Calculated properties

Calculations on SiH$_{4}$ (silane) [C2/c, monoclinic] (4 GPa) with HSE06+D3 yield a density of 1.169 g/cm³, a mean distance to the nearest neighbour of 1.473 Å, a shortest distance from H to its first shell of neighbours of 1.473 Å and a longest distance from H to its first shell of neighbours of 1.475 Å.